| compound | case | functional | remark | result |
|---|---|---|---|---|
| In-Ga-O in the amorphous phase (In:Ga at. ratio 1:5) | Ga atom (bonded to 4 O; to 5 O without the defect; 2.19 Å from the defect) at an O vacancy with one H 4.1 Å away (charge +1; as H on metal; the missing O was bonded to 3 Ga; the metals nearest to the vacant site are Ga at 2.2 Å, Ga at 2.6 Å, Ga at 2.9 Å, Ga at 3.1 Å and Ga at 3.1 Å) | LAK on r²SCAN geometries | such values missed their lab check; a learned potential made the glass | ⁷¹Ga quadrupole coupling constant (C_Q) -16.0 MHz |
| amorphous In-Ga-Zn oxide (In:Ga:Zn = 3:2:1) | Ga atom (bonded to 5 O; 3.20 Å from the defect) at an O vacancy holding one H (charge +1; as H on metal; the missing O was bonded to 1 In, 1 Ga and 2 Zn; nearest metals Ga at 1.9 Å, Zn at 2.3 Å, In at 2.5 Å, Zn at 2.6 Å and Ga at 3.2 Å) | HSE06 on r²SCAN geometries | such values missed their lab check; a learned potential made the glass; includes a lasting rearrangement of the glass | ⁷¹Ga quadrupole coupling constant (C_Q) 17.7 MHz |
| amorphous Ga-Zn oxide (Ga:Zn = 5:1) | Ga atom (bonded to 5 O; 3.87 Å from the defect) at an O vacancy holding two H (charge +2; as one H on metal and a hydroxyl; the missing O was bonded to 3 Ga; nearest metals Ga at 1.8 Å, Ga at 2.0 Å, Ga at 2.2 Å, Ga at 3.1 Å and Zn at 3.6 Å) | HSE06 on r²SCAN geometries | such values missed their lab check; a learned potential made the glass | ⁷¹Ga quadrupole coupling constant (C_Q) 30.7 MHz |
| amorphous In-Ga-Zn oxide (In:Ga:Zn = 1:4:1) | Ga atom (bonded to 4 O; 3.00 Å from the defect) at an O vacancy (charge 0; the missing O was bonded to 2 Ga and 1 Zn; nearest metals Ga at 1.5 Å, Ga at 1.6 Å, Zn at 2.7 Å, Ga at 3.0 Å and Ga at 3.5 Å) | LAK on r²SCAN geometries | such values missed their lab check; a learned potential made the glass | ⁷¹Ga quadrupole coupling constant (C_Q) -12.7 MHz |
| a-In–Ga–Zn–O with cation ratio In:Ga:Zn = 1:2:1 | Ga atom (bonded to 4 O; 3.89 Å from the defect) at interstitial H (charge -1; as H on metal; nearest metals Ga at 1.6 Å, Zn at 2.1 Å, In at 2.8 Å, Zn at 3.0 Å and Zn at 3.2 Å) | r²SCAN | such values missed their lab check; a learned potential made the glass; usually not the lowest form at this charge | ⁷¹Ga quadrupole coupling constant (C_Q) -19.4 MHz; asymmetry ηQ of the quadrupole coupling tensor 0.52 |
| Ga-Zn-O in the amorphous phase (Ga:Zn at. ratio 1:2) | Ga atom (bonded to 4 O at 1.80 to 1.85 Å), defect-free, melt-quenched sample 7 | r²SCAN | such values missed their lab check; a learned potential made the glass | ⁷¹Ga quadrupole coupling constant (C_Q) 17.3 MHz; asymmetry ηQ of the quadrupole coupling tensor 0.79 |
| a-In–Ga–Zn–O with cation ratio In:Ga:Zn = 4:1:1 | Ga atom (bonded to 4 O at 1.80 to 1.96 Å), defect-free, melt-quenched sample 6 | r²SCAN | such values missed their lab check; a learned potential made the glass | ⁷¹Ga quadrupole coupling constant (C_Q) 27.8 MHz; asymmetry ηQ of the quadrupole coupling tensor 0.75 |
| a-In–Ga–Zn–O with cation ratio In:Ga:Zn = 2:3:1 | Ga atom (neighbours O at 1.82, 1.85, 1.88 and 1.88 Å; nearest metal Ga at 3.06 Å; 2.41 Å from the defect) at interstitial H (charge +1; as a hydroxyl; nearest metals Ga at 2.4 Å, Ga at 2.6 Å, In at 2.7 Å, Ga at 2.8 Å and Ga at 3.0 Å) | HSE06 on r²SCAN geometries | such values missed their lab check; a learned potential made the glass | ⁷¹Ga quadrupole coupling constant (C_Q) -15.0 MHz; asymmetry ηQ of the quadrupole coupling tensor 0.58 |
| In-Ga-O in the amorphous phase (In:Ga at. ratio 1:1) | Ga atom (bonded to 4 O; 3.00 Å from the defect) at interstitial H (charge +1; as a hydroxyl; nearest metals Ga at 2.4 Å, Ga at 2.4 Å, In at 2.8 Å, In at 2.9 Å and Ga at 3.0 Å) | LAK on r²SCAN geometries | such values missed their lab check; a learned potential made the glass; includes a lasting rearrangement of the glass | ⁷¹Ga quadrupole coupling constant (C_Q) 18.5 MHz |
| a-In–Ga–Zn–O with cation ratio In:Ga:Zn = 1:1:2 | Ga atom (bonded to 4 O; 3.86 Å from the defect) at an O vacancy holding two H (charge +2; as one H on metal and a hydroxyl; the missing O was bonded to 2 In and 2 Zn; nearest metals Zn at 1.9 Å, In at 2.2 Å, In at 2.5 Å, Zn at 2.6 Å and Ga at 3.3 Å) | HSE06 on r²SCAN geometries | such values missed their lab check; a learned potential made the glass | ⁷¹Ga quadrupole coupling constant (C_Q) -6.6 MHz |
| Ga-Zn-O in the amorphous phase (Ga:Zn at. ratio 2:1) | Ga atom (bonded to 4 O; 3.10 Å from the defect) at an O vacancy holding two H (charge +2; as one H on metal and a hydroxyl; the missing O was bonded to 2 Ga and 1 Zn; nearest metals Zn at 1.7 Å, Ga at 1.8 Å, Ga at 3.1 Å, Ga at 3.3 Å and Ga at 3.3 Å) | HSE06 on r²SCAN geometries | such values missed their lab check; a learned potential made the glass; includes a lasting rearrangement of the glass | ⁷¹Ga quadrupole coupling constant (C_Q) 19.5 MHz |
| amorphous In-Ga oxide (In:Ga = 1:2) | Ga atom (bonded to 4 O; to 5 O without the defect; 3.72 Å from the defect) at an O vacancy with one H 3.4 Å away (charge +1; as H on metal; the missing O was bonded to 1 In and 3 Ga; the metals nearest to the vacant site are Ga at 1.8 Å, Ga at 2.0 Å, Ga at 2.2 Å, In at 2.7 Å and Ga at 3.3 Å) | HSE06 on r²SCAN geometries | such values missed their lab check; a learned potential made the glass | ⁷¹Ga quadrupole coupling constant (C_Q) 12.8 MHz |
| amorphous Ga2O3 | Ga atom (neighbours O at 1.85, 1.87 and 1.87 Å; H at 1.60 Å; nearest metal Ga at 3.08 Å; 1.6 Å from the defect) at an O vacancy holding two H (charge 0; as two H on metals; the missing O was bonded to 3 Ga; nearest metals Ga at 1.7 Å, Ga at 2.1 Å, Ga at 2.9 Å, Ga at 3.2 Å and Ga at 3.5 Å) | LAK on r²SCAN geometries | such values missed their lab check; a learned potential made the glass; the sign means little, as η is near 1 | ⁷¹Ga quadrupole coupling constant (C_Q) 12.3 MHz; asymmetry ηQ of the quadrupole coupling tensor 0.97 |
| Ga-Zn-O in the amorphous phase (Ga:Zn at. ratio 1:1) | Ga atom (bonded to 5 O; to 4 O without the defect; 2.44 Å from the defect) at interstitial H (charge +1; as a hydroxyl; nearest metals Ga at 2.4 Å, Zn at 2.7 Å, Ga at 2.8 Å, Zn at 2.8 Å and Ga at 3.4 Å) | LAK on r²SCAN geometries | such values missed their lab check; a learned potential made the glass | ⁷¹Ga quadrupole coupling constant (C_Q) 19.4 MHz |
| a-InGaZnO4 at a low density of 5.53 g/cm³ | Ga atom (bonded to 4 O; 3.97 Å from the defect) at an O vacancy holding one H (charge -1; as H on metal; the missing O was bonded to 1 Ga and 2 Zn; nearest metals Zn at 1.2 Å, Zn at 1.8 Å, Ga at 1.9 Å, Zn at 3.3 Å and Ga at 3.8 Å) | LAK on r²SCAN geometries | such values missed their lab check; a learned potential made the glass; it may ionize in a larger cell; metals trap two of the electrons, and in HSE06 such forms are almost never as stable as charge +1 | ⁷¹Ga quadrupole coupling constant (C_Q) -16.1 MHz |
| a-In–Ga–Zn–O with cation ratio In:Ga:Zn = 1:3:2 | Ga atom (bonded to 4 O; 3.93 Å from the defect) at an O vacancy with one H 3.6 Å away (charge -1; as H on metal; the missing O was bonded to 1 Ga and 3 Zn; the metals nearest to the vacant site are Zn at 1.2 Å, Ga at 1.6 Å, Zn at 2.4 Å, Ga at 3.0 Å and Ga at 3.5 Å) | LAK on r²SCAN geometries | such values missed their lab check; a learned potential made the glass; metals trap two of the electrons, and in HSE06 such forms are almost never as stable as charge +1 | ⁷¹Ga quadrupole coupling constant (C_Q) 14.0 MHz |
| a-In–Ga–Zn–O with cation ratio In:Ga:Zn = 3:1:1 | Ga atom (with a share of the trapped electrons; neighbours O at 1.84, 1.87 and 1.88 Å; nearest metal In at 2.60 Å; 2.95 Å from the defect) at an O vacancy holding one H (charge -1; as H on metal; the missing O was bonded to 3 In and 1 Zn; nearest metals In at 2.0 Å, Zn at 2.2 Å, In at 2.3 Å, In at 2.3 Å and Ga at 3.0 Å) | r²SCAN | such values missed their lab check; a learned potential made the glass; it may ionize in a larger cell; metals trap two of the electrons, and in HSE06 such forms are almost never as stable as charge +1; includes a lasting rearrangement of the glass | ⁷¹Ga quadrupole coupling constant (C_Q) -14.4 MHz; asymmetry ηQ of the quadrupole coupling tensor 0.16 |
| a-In–Ga–Zn–O with cation ratio In:Ga:Zn = 2:1:1 | Ga atom (bonded to 4 O; 3.58 Å from the defect) at interstitial H (charge +1; as a hydroxyl; nearest metals Ga at 2.4 Å, Ga at 2.6 Å, Ga at 2.8 Å, In at 3.1 Å and Zn at 3.1 Å) | LAK on r²SCAN geometries | such values missed their lab check; a learned potential made the glass; the sign means little, as η is near 1 | ⁷¹Ga quadrupole coupling constant (C_Q) -17.7 MHz |